Task: estimate the r2SCAN result for Pa1 Pt5 Si1 (P4/mmm, tetragonal).
Answer: shear modulus G 38 GPa and Young's modulus 107 GPa

Q: What does r2SCAN give for Nb3 O6 Y1 (P6₃22, hexagonal)?
A: The shear modulus G is 104 GPa and the Young's modulus is 261 GPa.

Task: estimate the r2SCAN result for ZrCuSiAs-type LaZnAsO.
Answer: shear modulus G 42 GPa and Young's modulus 106 GPa

Task: estimate the r2SCAN+rVV10 result for Bi32 Cu23 Eu1 La23 Zn1 (P1, triclinic).
Answer: shear modulus G 47 GPa and Young's modulus 114 GPa

Task: estimate the r2SCAN result for Cl1 H2 Sc1 (P3̄m1, trigonal).
Answer: shear modulus G 21 GPa and Young's modulus 51 GPa

Q: What does r2SCAN give for Hf1 O1 Se1 (P2₁3, cubic)?
A: The shear modulus G is 61 GPa and the Young's modulus is 161 GPa.

Q: What does r2SCAN+rVV10 give for Na12(CN2)5 (C2/m)?
A: The shear modulus G is 19 GPa and the Young's modulus is 47 GPa.

Q: What does r2SCAN give for AlHf3N2 (P63/mmc)?
A: The shear modulus G is 140 GPa and the Young's modulus is 339 GPa.